Calculated properties

hydroxylated (101) face of α-cristobalite SiO2 with 4.9 OH nm⁻² present as single silanols, band of the antisymmetric deformation of CH3 bonded to C (12 modes per cell) at the reacting site after the step O-H* + Hf(OiPr)4 → O-Hf(OiPr)3* + iPrOH, cell area 1.6 nm² by r2SCAN+rVV10 (remark: not checked against measurements; the product may have lower forms) => integrated IR absorption intensity per cell, polarised along the surface normal 17 km/mol